DFT results

r²SCAN predicts that OsPt15B16 in Cm, monoclinic has a formation energy of -0.16 eV per atom.
r2SCAN+rVV10 gives MgBeSn2As4 in I-4, tetragonal a formation energy of -0.30 eV per atom.
r²SCAN gives NiRu3P2 in Pmc21, orthorhombic a formation energy of -0.41 eV per atom.
r²SCAN gives Sr3Au4Ge4 in Immm a formation energy of -0.65 eV per atom.
r²SCAN gives HgInGaO4 in Imma, orthorhombic a formation energy of -1.48 eV per atom.
r2SCAN+rVV10 predicts that Pb2BrClF2 in P4/nmm, tetragonal has a formation energy of -1.99 eV per atom.
r2SCAN+rVV10 gives Y2SiTe in R-3m, rhombohedral a formation energy of -1.31 eV per atom.
r2SCAN+D4 gives TbB in R-3m a formation energy of -0.45 eV per atom.
HSE06 predicts that Zn26SnO27 in F-43m, cubic has a formation energy of -1.49 eV per atom.
r2SCAN+rVV10 predicts that CuCd2BSe4 in I-42m, tetragonal has a formation energy of -0.39 eV per atom.
r2SCAN+rVV10 gives AcTiO3 in Pm-3m, cubic a formation energy of -3.58 eV per atom.
r²SCAN predicts that Sc3Hf3N5 in Cm, monoclinic has a formation energy of -1.93 eV per atom.
PBEsol gives Ag2HgSiSe4 in I-42m, tetragonal a formation energy of -0.23 eV per atom.
r²SCAN gives SrMg6In6 in Immm, orthorhombic a formation energy of -0.23 eV per atom.
r²SCAN predicts that Zn17VW18N36 in P-3m1 has a formation energy of -0.43 eV per atom.
r²SCAN predicts that BaReN3 in C2/c, monoclinic has a formation energy of -0.68 eV per atom.
r²SCAN predicts that tetragonal zirconium oxysulfide has a formation energy of -2.78 eV per atom.
r²SCAN gives ZrWMo in Imma, orthorhombic a formation energy of -0.13 eV per atom.
r²SCAN predicts that TmRh6Si4 in P-6m2 has a formation energy of -1.05 eV per atom.
PBEsol predicts that Er3CuAl3Ge2 in P-62m, hexagonal has a formation energy of -0.70 eV per atom.
r²SCAN gives RuTa3S8 in Imm2 a formation energy of -1.03 eV per atom.
r²SCAN predicts that InMo3Te3 in P63/m has a formation energy of -0.30 eV per atom.
r²SCAN predicts that LaRhCu in Pnma, orthorhombic has a formation energy of -0.48 eV per atom.
r2SCAN+rVV10 predicts that La3PbC in Pm-3m has a formation energy of -0.58 eV per atom.
r²SCAN gives ScNiGa2 in Cmcm, orthorhombic a formation energy of -0.69 eV per atom.
As measured, Nb5Si3 (I4/mcm) has a formation enthalpy of -451.87 kJ/mol, or -0.58542 eV/atom (298 K). PBEsol gives pentaniobium trisilicide in I4/mcm, tetragonal a formation energy of -0.73 eV per atom.
r2SCANh gives Sr23CuSn4O32 in P2/m, monoclinic a formation energy of -2.68 eV per atom.
r²SCAN gives CrIr3 in Pm-3m, cubic a formation energy of -0.25 eV per atom.
r2SCAN+rVV10 predicts that Ba8HfTi7O24 in I4mm, tetragonal has a formation energy of -3.51 eV per atom.
r²SCAN predicts that PrMnGe in P4/nmm, tetragonal has a formation energy of -0.68 eV per atom.
r²SCAN predicts that Zr32C31S in Pm-3m, cubic (spin polarization neglected) has a formation energy of -1.02 eV per atom.
r2SCAN+rVV10 predicts that Sc5PSe4 in I4/m, tetragonal has a formation energy of -1.86 eV per atom.